First-principles data

cubic EuO3Ti was studied in BLYP, where its E_f equals -3.25 eV/atom.